First-principles data

According to DFT-HSE06, carbon on the phosphorus site (C<sub>P</sub>) (next to 2 Al and 2 B) in ordered Ga<sub>0.5</sub>Al<sub>1.5</sub>BP<sub>3</sub> (C2) (1 in every 18 substituted) (remark: doubtful: it includes the strain energy of another functional's geometry) has a substitution energy of 2.87 eV.